Computed values

C on O's site next to P on Si's site in α-quartz SiO2 (P3221) (net spin 0 μB at charge +3 and 1 μB at charge +2) was studied in HSE (remark: one charge is never the lowest (negative U); the pair isn't bound at some charges; an unsure charge correction; one vibration describes it poorly; such values missed their lab check), where its Huang-Rhys parameter for charge state +3, from the relaxed geometry of charge state +2 equals 91, its ħΩ (charge +3, +3/+2 configuration coordinate) equals 17 meV, its Huang-Rhys parameter for charge state +2, from the relaxed geometry of charge state +3 equals 53, its ħΩ (charge +2, +3/+2 configuration coordinate) equals 49 meV and its spectral width of the emission at T = 0 K (e⁻ capture, initial q = +3) equals 0.52 eV.